Sc₂Sn (space group I4/mmm)
functional: HSE06 hybrid DFT
cell volume per atom: 23.2 Å^3/atom

MoRuTi₂ (space group P4/mmm)
functional: HSE06 hybrid DFT
cell volume per atom: 14.9 Å^3/atom

FeMn₄ (space group I4/m), at 12 GPa
functional: HSE06 hybrid DFT
remark: doubtful: the run may have ended in a false, metastable or unconverged electronic or spin state
D(E) averaged from about 0.4 eV below to about 0.4 eV above EF: 0.518 states/eV per atom
largest local magnetic moment (spin contribution): 4.148 μ_B

Ba₂Br₂CN₂ (space group C2/m)
functional: r2SCAN meta-GGA
lattice constant a: 10.37 Å
b: 4.682 Å
lattice parameter c: 7.784 Å
density: 4.195 g/cc
mean nearest-neighbour distance: 2.265 Å
angle β between the conventional lattice vectors a and c: 96.33 °

CGaV₂ (space group P6₃/mmc), +3.6% uniaxial deformation along [112̄0], cell otherwise fixed
functional: r2SCAN meta-GGA
remark: without LO-TO splitting
highest-frequency Γ mode without LO–TO splitting: 693 cm^-1

NPS₂Y₄ (space group P2/m)
functional: PET-OMat-S (machine-learned potential)
cell volume per atom: 20.0 Å^3/atom

N₂NbTi (space group Pmc2₁), lattice parameters set to NbMoN₂ values
functional: r2SCAN+D3(BJ)+SOC
D(E) averaged from about 0.2 eV below to about 0.2 eV above EF: 0.596 states/eV per atom

Ni₄O₃Se (space group I4̄2m)
functional: GGA-PBEsol
longitudinal acoustic velocity (polycrystalline average): 5.529 km/s
aggregate shear-wave velocity VS: 2.194 km/s
Debye temperature from elastic wave velocities: 328.0 K